Computed values

Q: What does HSE06 give for the point defect Mg_Ag (next to 10 Ag and 2 Pd) in Ag₇Pd₂ in P3̄1m, No. 162 (1 in 21) (remark: doubtful: it includes the strain energy of another functional's geometry)?
A: The ΔE_sub is -0.7 eV.

Q: What does r²SCAN give for the point defect Sb_Co in fluorite-type CoSi₂ in Fm3̄m, No. 225 (1 in 8)?
A: The density of states within about 0.4 eV of the Fermi energy is 0.206 states/eV per atom.